{"compound": "TaNiCuZn", "space_group": "F-43m", "system": "Al substituting for Zn, 1 in 8", "method": "PBEsol", "near-Fermi-level density of states (DOS, window half-width ≈ 0.4 eV) [states/eV per atom]": 0.397}
{"compound": "Nb4SnC2S", "space_group": "P-6m2", "system": "neutral Sn vacancy, 32-atom cell", "method": "r2SCAN+rVV10", "near-Fermi-level density of states (DOS, window half-width ≈ 0.4 eV) [states/eV per atom]": 0.432}